According to rev-vdW-DF2, tetragonal O3 Pb2 Zn1 in P4mm has a density of 8.141 g/cm³, a mean distance to the nearest neighbour of 2.187 Å, a lattice constant a of 4.006 Å, a lattice constant c of 13.41 Å and a mean distance from the Pb site to its 4 nearest neighbours of 2.347 Å. At the DFT-PBE level, orthorhombic Co2 Ni6 Pd3 Pt1 in Pmm2 shows a density of 10.87 g/cm³, a mean distance to the nearest neighbour of 2.546 Å, a lattice constant a of 3.663 Å, a lattice constant b of 3.700 Å, a lattice constant c of 11.10 Å and a mean distance from the Co site to its 12 nearest neighbours of 2.583 Å. At the DFT-PBE level, MgSiSb2 in I-42d shows a density of 3.963 g/cm³, a mean distance to the nearest neighbour of 2.672 Å, a lattice constant a of 6.438 Å, a lattice constant c of 11.97 Å and a shortest distance from Mg to another atom of 2.840 Å. According to DFT-PBE, tetragonal Br1 Nb1 O2 in P4/mmm has a density of 4.262 g/cm³, a mean distance to the nearest neighbour of 2.117 Å, a lattice constant a of 3.868 Å, a lattice constant c of 5.333 Å and a mean distance from the Nb site to its 4 nearest neighbours of 1.934 Å.